Calculated properties

The reaction O-H* + AlHMe2 → O-AlMe2* + H2 (first ligand exchange) on (101) face of α-cristobalite (SiO2) bearing 4.9 single silanols (≡Si–OH) per square nanometre (simulation box cross-sectional area: 1.63 nm2) was studied in r2SCAN+rVV10, where its calculated thin-slab E_g including surface states prior to reaction equals 6.71 eV, its calculated transition-state bandgap of the thin slab with surface states included equals 5.37 eV and its calculated thin-slab band gap including surface states after the reaction and removal of any gaseous product equals 4.83 eV.